Calculated properties

## AlCuNi₂ [P4/mmm, tetragonal]
r²SCAN results
Cu quadrupolar coupling constant CQ (absolute value): 15.8 MHz
frequency of the uppermost Cu NQR line: 7.89 MHz
EFG tensor eigenvalue Vzz for Al: -0.18 ×10²¹ V/m²
quadrupole asymmetry parameter for aluminum: 0.00
Al quadrupolar coupling constant CQ (absolute value): 0.652 MHz
frequency of the uppermost Al NQR line: 0.196 MHz